Calculated properties

Task: estimate the HSE06 result for K2ZnGeTe4 in I-42m.
Answer: calculated electronic band gap 1.02 eV

Q: What does HSEsol give for Mg16Cd7GeTe8Se16 in Pm?
A: The calculated electronic band gap is 1.80 eV.

Task: estimate the HSE06 result for In2Te2S in Imm2.
Answer: calculated electronic band gap 1.87 eV

Q: What does HSE06 give for BCTSe in Ama2?
A: The calculated electronic band gap is 1.57 eV.
Experiment gives it a band gap of 1.72 eV (orthorhombic).